First-principles data

Calculations on rhombohedral yttrium americium oxide Y6AmO12 (space group #148) with r²SCAN yield an effective hole mass parallel to the ab plane of 18 m_e and a c-axis hole effective mass of 4.5 m_e.